Computed values

Task: estimate the r²SCAN result for a neutral P vacancy in PSnTe$_2$Y$_4$ in #10 (32-atom cell).
Answer: electronic DOS in a window of about ±0.4 eV centered on the Fermi energy 0.334 states/eV per atom

Task: estimate the r²SCAN result for a substitutional Ge impurity at the C site (site 2 of 3) in C$_5$NbSi$_4$ in #119 (1 in 25).
Answer: electronic DOS in a window of about ±0.4 eV centered on the Fermi energy 0.284 states/eV per atom

Q: What does optB86b-vdW give for Ge$_3$RhSr in #107?
A: The electronic DOS in a window of about ±0.4 eV centered on the Fermi energy is 0.389 states/eV per atom.

Q: What does LDA give for neutral antisite Sn on the Sb sublattice in Pd$_2$SbSn$_4$ in #166 (28-atom cell)?
A: The electronic DOS in a window of about ±0.4 eV centered on the Fermi energy is 0.460 states/eV per atom.

Q: What does LDA give for a neutral Al vacancy (next to 5 Ni and 3 Ru) in Al$_3$Ni$_2$Ru in #164 (36-atom cell)?
A: The electronic DOS in a window of about ±0.4 eV centered on the Fermi energy is 0.493 states/eV per atom.

Task: estimate the LDA result for Ti4TaN4 in I4/m.
Answer: electronic DOS in a window of about ±0.4 eV centered on the Fermi energy 0.434 states/eV per atom

Q: What does PBEsol give for a neutral Fe vacancy in CrFe4Rh in F-43m (24-atom cell) (remark: doubtful)?
A: The electronic DOS in a window of about ±0.4 eV centered on the Fermi energy is 1.052 states/eV per atom, the spin polarisation near the Fermi level is 7.02 %, the net spin magnetisation per cell is 20.35 μB and the highest spin moment of any atom is 2.365 μB.

Task: estimate the AM05 result for La2Ag3CuAl4 in P-4m2.
Answer: electronic DOS in a window of about ±0.4 eV centered on the Fermi energy 0.646 states/eV per atom

Q: What does r²SCAN give for C$_2$Ge$_2$Si$_3$ in #160?
A: The electronic DOS in a window of about ±0.4 eV centered on the Fermi energy is 0.131 states/eV per atom.

Task: estimate the HSE06 result for a substitutional Zn impurity at the Pd site (site 1 of 3) in AlPd$_3$ in #127 (1 in 24).
Answer: electronic DOS in a window of about ±0.4 eV centered on the Fermi energy 0.314 states/eV per atom

Q: What does HSE06 give for a substitutional Ag impurity at the Au site (site 3 of 3) in AlAu$_4$Ga$_3$Sr$_2$ in #21 (1 in 12)?
A: The electronic DOS in a window of about ±0.4 eV centered on the Fermi energy is 0.352 states/eV per atom.

Q: What does MS-B86bl give for Mo$_2$NNb$_2$O$_9$ in #1 (middle pair)?
A: The electronic DOS in a window of about ±0.4 eV centered on the Fermi energy is 0.195 states/eV per atom.